First-principles data

Formula & Space group & Functional & Theoretical smallest direct gap [eV] \\
\hline
Na2Cd3Te4 & #215 & PBE0 & 2.617 \\